Simulation summary

| compound | symmetry | case | functional | remark | volume [Å³ per atom] |
|---|---|---|---|---|---|
| Mn₂Ru₅RhGa₄ | Cm | +2% biaxial strain in the (010) plane | r²SCAN | not the ground state | 13.7 |
| hexagonal Ge2Bi2Te5 | P-3m1 | -1.6% biaxial strain in the (0001) plane | rev-vdW-DF2 | - | 30.7 |